First-principles data

## copper cobalt fluoride Cu2CoF6 [P-1]
r2SCAN+U results
nearest-neighbour Cu–F distance: 1.84 Å
nearest-neighbour Co–F distance: 1.97 Å